DFT results

## Ta$_4$WC$_5$ (110) surface [I4/mmm], d$_{slab}$ = 8.8 Å
MS0 results
remark: doubtful: it includes the strain energy of another functional's geometry
E$_{surf}$: 1.41 J m⁻²

## D019 Fe$_3$Ge (10-11) surface [P6$_3$/mmc], d$_{slab}$ = 6.0 Å
r²SCAN results
remark: doubtful
E$_{surf}$: 1.93 J m⁻²

## Co$_2$AlSi$_2$ (10-10) surface [P-3m1], d$_{slab}$ = 10.1 Å
r²SCAN results
E$_{surf}$: 2.48 J m⁻²

## Ag2Cu3 [P4/mmm], (100) surface, 6.9 Å film
r²SCAN results
E$_{surf}$: 1.38 J m⁻²

## LaYBiTe (11-20) surface [R3m], d$_{slab}$ = 9.0 Å
HSE results
remark: doubtful: it includes the strain energy of another functional's geometry
E$_{surf}$: 0.84 J m⁻²

## MnRhNiAl (110) surface [F-43m], d$_{slab}$ = 6.2 Å
GGA-PBEsol results
E$_{surf}$: 2.06 J m⁻²

## hexagonal cadmium telluride (10-10) surface, d$_{slab}$ = 15.8 Å
GGA-PBEsol results
E$_{surf}$: 0.24 J m⁻²

## YCoGe2 [Cmcm], (100) surface, 8.2 Å film
HSE results
remark: doubtful: it includes the strain energy of another functional's geometry
E$_{surf}$: 1.54 J m⁻²

## Ta5Au [Cmmm], (100) surface, 6.9 Å film
HISS results
remark: doubtful: it includes the strain energy of another functional's geometry
E$_{surf}$: 2.91 J m⁻²

## Ba$_2$CuO$_3$ (100) surface [Immm], d$_{slab}$ = 7.5 Å
r²SCAN results
E$_{surf}$: 1.03 J m⁻²

## Sc$_2$Ge (101) surface [P4/nmm], d$_{slab}$ = 10.6 Å
HSE results
remark: doubtful: it includes the strain energy of another functional's geometry
E$_{surf}$: 1.70 J m⁻²

## PuOF (plutonium oxyfluoride) [P4/nmm], (100) surface, d$_{slab}$ = 7.8 Å
SevenNet-0 (machine-learned potential) results
E$_{surf}$: 0.66 J m⁻²

## Y$_2$SbTe (110) surface [P4/mmm], d$_{slab}$ = 12.2 Å
HSE results
remark: doubtful: it includes the strain energy of another functional's geometry
E$_{surf}$: 0.46 J m⁻²

## LaScPd2 [P4/mmm], (110) surface, 9.5 Å film
GGA-PBEsol results
E$_{surf}$: 0.97 J m⁻²

## Ag$_5$In$_4$ (010) surface [P-1], d$_{slab}$ = 9.1 Å
GGA-PBEsol results
E$_{surf}$: 0.78 J m⁻²

## V$_{11}$Mo (001) surface [Immm], d$_{slab}$ = 6.3 Å
r²SCAN results
E$_{surf}$: 2.78 J m⁻²

## In$_4$AlP$_3$Sb$_2$ (100) surface [I-4m2], d$_{slab}$ = 8.6 Å
AM05 results
remark: doubtful: it includes the strain energy of another functional's geometry
E$_{surf}$: 0.55 J m⁻²

## Mg2NiAg [Fm-3m], (110) surface, 8.9 Å film
HSE results
remark: doubtful: it includes the strain energy of another functional's geometry
E$_{surf}$: 1.02 J m⁻²

## ScHfTi$_2$Sb$_2$ (100) surface [I4mm], d$_{slab}$ = 9.9 Å
HSE results
remark: doubtful: it includes the strain energy of another functional's geometry
E$_{surf}$: 1.72 J m⁻²

## LaRh2NiGa4 [R-3m], (10-10) surface, 3.6 Å film
r²SCAN results
E$_{surf}$: 1.42 J m⁻²

## SrMg$_2$O$_3$ (100) surface [Immm], d$_{slab}$ = 10.0 Å
r²SCAN results
E$_{surf}$: 1.48 J m⁻²

## ZrV$_4$Ru$_5$ (110) surface [P4/mmm], d$_{slab}$ = 4.2 Å
r²SCAN results
E$_{surf}$: 2.43 J m⁻²

## alpha-iron disilicide (110) surface, d$_{slab}$ = 9.5 Å
LDA results
remark: doubtful: it includes the strain energy of another functional's geometry
E$_{surf}$: 2.10 J m⁻²

## AgCd$_2$GaO$_4$ (100) surface [I-42m], d$_{slab}$ = 10.2 Å
HSE results
remark: doubtful: it includes the strain energy of another functional's geometry
E$_{surf}$: 1.12 J m⁻²

## Fe2Pt5Ni3 [P4/mmm], (101) surface, 10.6 Å film
HISS results
remark: doubtful: it includes the strain energy of another functional's geometry
E$_{surf}$: 1.77 J m⁻²

## CuSnBiTe3 [P21/m], (100) surface, 9.0 Å film
GGA-PBEsol results
E$_{surf}$: 0.31 J m⁻²

## zircon-type praseodymium chromate(V), (110) surface, d$_{slab}$ = 5.1 Å
r²SCAN results
E$_{surf}$: 0.70 J m⁻²

## W$_7$Cr$_6$ (10-11) surface [R-3m], d$_{slab}$ = 4.1 Å
HISS results
remark: doubtful: it includes the strain energy of another functional's geometry
E$_{surf}$: 2.07 J m⁻²

## YbAuSb (10-10) surface [P6$_3$mc], d$_{slab}$ = 4.0 Å
SevenNet-l3i5 (machine-learned potential) results
E$_{surf}$: 0.57 J m⁻²

## Ti3Ni2 [P4/mmm], (110) surface, 6.3 Å film
PET-MAD-S 1.6 (machine-learned potential) results
E$_{surf}$: 1.94 J m⁻²

## Li$_2$PbGeSe$_4$ (100) surface [I-42m], d$_{slab}$ = 6.8 Å
r²SCAN results
E$_{surf}$: 0.33 J m⁻²

## Co$_4$PdNi (010) surface [Amm2], d$_{slab}$ = 7.6 Å
GGA-PBEsol results
E$_{surf}$: 2.56 J m⁻²